Simulation summary

With rSCAN, we obtain for TiSi5N8 (F-43m, #216) (remark: doubtful) a CBM effective mass of 1.60 m0.
Calculations on Sn2LaNaO6 (I-42m, #121) (+2% biaxial strain in the (110) plane) with PBEsol yield a cell parameter a of 5.622 Å, a unit cell dimension c of 8.366 Å, a density of 6.223 g/cc, an avg. NN distance r_NN of 2.157 Å, a shortest Na–neighbor distance in the first coordination shell of 2.617 Å and a longest center-to-vertex distance in the Na coordination polyhedron of 2.811 Å.
With r²SCAN+rVV10, we obtain for Ga2B4N5P (P3m1, #156) (on the lattice of Al2B4N5P) a mean density of states in a window of roughly ±0.4 eV centred on E_F of 0.168 states/eV per atom.
With PBE, we obtain for Nb2Ta2TiN5 (C2/m, #12) (-1% biaxial strain in the (001) plane) a cell parameter a of 9.774 Å, a lattice parameter b of 4.309 Å, a unit cell dimension c of 6.916 Å, a density of 10.54 g/cc, an avg. NN distance r_NN of 2.135 Å and a shortest N–neighbor distance in the first coordination shell of 2.102 Å.
Calculations on Ag2Ge2O3 (R-3m) with HSE06@PBE yield a computed E_g of 2.04 eV.
Calculations on Ga2MoMn (P2_1/m, #11) with MACE-MPA-0 (machine-learned potential) yield an incompressibility of 114 GPa.
Calculations on GaIn2PSb2 (I-4m2, #119) (-2% uniaxial strain along [001]) with revTPSS yield a cell volume per atom of 29.6 A^3/atom.
Calculations on Cd3Cu (Pm-3m, #221) with r2SCAN yield a computed E_g of 0.00 eV.
Calculations on TiSe2 (titanium diselenide) (P4_2/nmc, #137) (at 2 GPa) with LDA (remark: doubtful) yield a mean density of states in a window of roughly ±0.2 eV centred on E_F of 0.284 states/eV per atom.
Calculations on Al2GaInSb4 (P1, #1) (P1 order with 58% unlike pairs) with PET-OMat-S (machine-learned potential) yield an incompressibility of 45 GPa.
Calculations on 4H-Ge (P63/mmc) (+2.25% biaxial strain in the (0001) plane, other dimensions held) with LDA yield a computed E_g of 0.00 eV.
Calculations on wurtzite boron phosphide with GLLB-SC yield a CBM effective mass of 0.35 m0. In the lab, BP (zincblende, F-43m) shows an electron mass of 0.67 m_e (300 K).